Crystal	Case	Functional	Remark	Result
interstitial O in amorphous In-Ga-Zn-O with an In:Ga:Zn atomic ratio of 1:3:2	at a site where it rests at charge 0 as a peroxide ion, with O bonded to Zn at 2.06 Å, In at 2.16 Å, Zn at 2.17 Å, and O bonded to Zn at 1.94 Å, Zn at 1.99 Å, Fermi level at the conduction band minimum, against ½O2	HSE06 (relaxed in HSE06)	a learned potential made the glass; not checked against measurements, and a related check on crystals missed; one site in one model	formation energy in charge state 0 1.27 eV; formation energy in charge state -1 0.10 eV; formation energy in charge state -2 -1.36 eV
Ni(CH3C(O)CHC(CH2)O)(acac) adsorbed on Si-terminated NiSi2(111)	acac: acetylacetonate	RPBE//rev-vdW-DF2	the same calculation in rev-vdW-DF2 missed its lab check; some starts fell apart, so it may be short-lived	E_form using solid Ni and CH4, H2O and H2 gases as references 12.59 eV
interstitial O in amorphous InGaZnO4 (cooled at 270 K/ps)	at a site where it rests at charge 0 as a peroxide ion, with O bonded to Zn at 2.00 Å, In at 2.07 Å, Ga at 2.30 Å, and O bonded to Ga at 1.95 Å, In at 2.31 Å, In at 2.56 Å, Fermi level at the conduction band minimum, against ½O2	HSE06 (relaxed in HSE06)	a learned potential made the glass; not checked against measurements, and a related check on crystals missed; one site in one model; includes a lasting rearrangement of the glass	formation energy in charge state -2 -0.99 eV
CH3C(C)CH3 adsorbed on the Al-terminated Al3Ti(110) surface	-	r2SCAN+rVV10//rev-vdW-DF2	the same calculation in rev-vdW-DF2 missed its lab check	formation energy ΔEf with respect to gaseous CH4 and H2 3.83 eV
CFO/W(110) adsorption system	-	RPBE//rev-vdW-DF2	the same calculation in rev-vdW-DF2 missed its lab check	formation energy referenced to gas-phase H2O, CH4, HF and H2 1.59 eV
SiH3SiHSiH3 adsorbed on Ru/Si-terminated CsCl-type RuSi(110)	-	optB88-vdW//rev-vdW-DF2	the same calculation in rev-vdW-DF2 missed its lab check; a bond is so stretched that an adsorbate may be little more than its pieces; some starts fell apart, so it may be short-lived	formation energy ΔEf with respect to gaseous SiH4 and H2 -2.60 eV
self-trapped holes (a peroxide at charge +2) in amorphous In-Ga-Zn oxide (In:Ga:Zn = 1:4:1)	on atoms within a few Å of an O site at the top of the valence band, originally bonded to Ga at 1.80 Å, In at 2.07 Å, Zn at 2.09 Å, Fermi level at the conduction band minimum, against the perfect film	HSE06	a learned potential made the glass; not checked against measurements, and a related check on crystals missed; a single hole may be bound too weakly; one site in one model; includes a lasting rearrangement of the glass	formation energy in charge state +1 2.69 eV
atomic O adsorbate/Ru(10-15) system	-	RPBE//rev-vdW-DF2	the same calculation in rev-vdW-DF2 missed its lab check	formation energy ΔEf with respect to gaseous H2O and H2 -0.46 eV
Ta(HI)N on N-terminated ε-TaN(10-11)	-	optB88-vdW//rev-vdW-DF2	the same calculation in rev-vdW-DF2 missed its lab check	E_form using solid Ta and HI, NH3 and H2 gases as references -1.43 eV
Mo2N(001) slab (β phase, Mo/N termination) with MoO2(HBr)(NH2) adsorbed	-	RPBE//rev-vdW-DF2	the same calculation in rev-vdW-DF2 missed its lab check; some starts fell apart, so it may be short-lived	reaction energy of formation from solid molybdenum and the gases HBr, NH3, H2O and H2 -1.90 eV
interstitial H near the interface of Al2O3 on As-terminated In0.5Ga0.5As(001)	1.3 Å into the In0.5Ga0.5As from interface 2, the lower As-terminated (001) face of In0.5Ga0.5As against Al2O3, bonded to 1 As at charge +1, bonded to 1 As at charge -1, Fermi level at the VBM of In0.5Ga0.5As, against H2 molecules	r2SCAN	one site in one model; not converged with the cell's size; not checked against measurements	defect formation energy in charge state -1 0.53 eV
CHNH adsorbed on the Si-terminated NbSi2(10-12) surface	-	rev-vdW-DF2	this method missed its lab check	ΔE_form with CH4, NH3 and H2 gases as the energy reference 0.87 eV
Hf(NH)Cl3 on Hf/N-terminated HfN(100)	-	RPBE//rev-vdW-DF2	the same calculation in rev-vdW-DF2 missed its lab check	E_form using solid Hf and HCl, NH3 and H2 gases as references -7.33 eV
CH2CCHCHCHCHCC adsorbed on Si-terminated PtSi(011) (axes b < a < c)	-	optB88-vdW//rev-vdW-DF2	the same calculation in rev-vdW-DF2 missed its lab check	formation energy ΔEf with respect to gaseous CH4 and H2 9.49 eV
CH3C(O)CHC(CH2)O adsorbed on Al/Ir-terminated IrAl(110)	-	optB88-vdW//rev-vdW-DF2	the same calculation in rev-vdW-DF2 missed its lab check	ΔE_form with CH4, H2O and H2 gases as the energy reference 3.94 eV
amorphous Ga-Zn-O (Ga:Zn = 1:1) containing one interstitial O2 molecule	at a site beside a void where it rests at charge 0 as a triplet O2 molecule, with O bonded to Zn at 2.46 Å, and O bonded to no metal, Fermi level at the conduction band minimum, against O2 gas	DD-PBE0	a learned potential made the glass; not checked against measurements, and a related check on crystals missed; without dispersion; one site in one model	formation energy in charge state 0 0.78 eV; formation energy in charge state -1 -0.42 eV; formation energy in charge state -2 -1.86 eV
interstitial H near the a-HfO2/a-In3GaZn2O8 interface	3.0 Å into the amorphous In3GaZn2O8 from interface 1, bonded to 1 O at charge +1, bonded to 2 O at charge -1, Fermi level at the VBM of amorphous In3GaZn2O8, against H2 molecules	HSE06	one site in one model; not checked against measurements	defect formation energy in charge state +1 -2.85 eV
CH2CHCHCH adspecies on the Si termination of C54 TiSi2(111)	-	rev-vdW-DF2	this method missed its lab check; the surface itself rearranges	formation energy ΔEf with respect to gaseous CH4 and H2 3.80 eV
MoF2 on Mo(110) with 6.2 preadsorbed O atoms per nm²	1.12 nm² cell	RPBE//rev-vdW-DF2	the same calculation in rev-vdW-DF2 missed its lab check on clean surfaces; the layer rearranges into a higher form than its reference, and a lower one may exist	formation energy E_f with respect to solid molybdenum and gaseous HF and H2 -0.39 eV; ΔΔE_ads vs. clean surface (positive = weaker binding) 1.03 eV
CHCHCCHO adsorbed on Ir(111)	-	RPBE//rev-vdW-DF2	the same calculation in rev-vdW-DF2 missed its lab check	ΔE_form with CH4, H2O and H2 gases as the energy reference 5.79 eV
atomic O adsorbed on Co(0001)	-	rev-vdW-DF2	this method missed its lab check	formation energy ΔEf with respect to gaseous H2O and H2 -0.33 eV
interstitial H near the a-Al2O3/a-InGaZn4O7 interface	2.1 Å into the amorphous InGaZn4O7 from interface 2, bonded to 1 O at charge +1, bonded to 1 O at charge -1, Fermi level at the VBM of amorphous InGaZn4O7, against H2 molecules	HSE06	one site in one model; not checked against measurements	defect formation energy in charge state +1 -2.59 eV
Co(CO) on Co/Si-terminated CoSi(100)	-	RPBE//rev-vdW-DF2	the same calculation in rev-vdW-DF2 missed its lab check	E_form using solid Co and CH4, H2O and H2 gases as references 1.96 eV
interstitial F in amorphous In-Ga-Zn oxide (In:Ga:Zn = 3:1:1)	at a site where it rests at charge -1 as a fluoride ion, with F bonded to In at 2.20 Å, In at 2.23 Å, Zn at 2.25 Å, Fermi level at the conduction band minimum, against ½F2	DD-PBE0	a learned potential made the glass; not checked against measurements; one site in one model	formation energy in charge state -1 -2.94 eV
ScHCl2 on Al/Sc-terminated Al3Sc(111)	-	optB88-vdW//rev-vdW-DF2	the same calculation in rev-vdW-DF2 missed its lab check	formation energy E_f with respect to solid scandium and gaseous HCl and H2 -5.43 eV
CH3C(N)CHO/Cu(111) adsorption system	-	RPBE//rev-vdW-DF2	the same calculation in rev-vdW-DF2 missed its lab check	formation energy referenced to gas-phase CH4, NH3, H2O and H2 5.66 eV
a-Ga-Zn-O (Ga:Zn = 1:2) containing an O_i defect	at a site where it rests at charge 0 as a peroxide ion, with O bonded to Ga at 1.95 Å, Zn at 2.07 Å, Zn at 2.25 Å, and O bonded to Zn at 2.07 Å, Zn at 2.09 Å, Fermi level at the conduction band minimum, against ½O2	HSE06	a learned potential made the glass; not checked against measurements, and a related check on crystals missed; one site in one model	formation energy in charge state 0 0.80 eV; formation energy in charge state -2 -2.23 eV
Al(EtCp)Cl adsorbed on Al/Co-terminated CoAl(110)	-	optB88-vdW//rev-vdW-DF2	the same calculation in rev-vdW-DF2 missed its lab check	E_form using solid Al and CH4, HCl and H2 gases as references 2.89 eV
a Si vacancy near the interface of SiO2 on Si(001) under 1.5% biaxial compression	7.7 Å into the Si from interface 1, at a site bonded to 4 Si, Fermi level at the VBM of Si, against Si	HISS	one site in one model; not checked against measurements	defect formation energy in charge state +2 4.32 eV; defect formation energy in charge state +1 4.10 eV; defect formation energy in charge state 0 4.32 eV; defect formation energy in charge state -1 5.18 eV; defect formation energy in charge state -2 6.24 eV
Cl dopant at the O site of amorphous In-Ga-O with cation ratio In:Ga = 1:5	at an O site originally bonded to Ga at 1.85 Å, Ga at 1.86 Å, In at 2.18 Å, Fermi level at the conduction band minimum, against ½Cl2 and ½O2	HSE06 (relaxed in HSE06)	a learned potential made the glass; not checked against measurements; one site in one model; includes a lasting rearrangement of the glass	formation energy in charge state -1 3.45 eV
AlH3Cl on Al/Ni-terminated NiAl(110)	-	optB88-vdW//rev-vdW-DF2	the same calculation in rev-vdW-DF2 missed its lab check	formation energy E_f with respect to solid aluminum and gaseous HCl and H2 -2.44 eV
interstitial N2 in a-InGaZnO with In:Ga:Zn = 2:3:1	at a site beside a void where it rests at charge 0 as an N2 molecule, with N bonded to In at 2.53 Å, and N bonded to no metal, Fermi level at the conduction band minimum, against N2 gas	DD-PBE0	a learned potential made the glass; not checked against measurements; without dispersion; one site in one model	formation energy in charge state 0 1.61 eV